Within r2SCAN, the Er-Pd-Ga compound ErPdGa (space group Pnma) is found to have a density of 10.01 g/cm³, an energy above competing phases of -40 meV/atom and a states at Fermi level of 0.52 per eV per atom.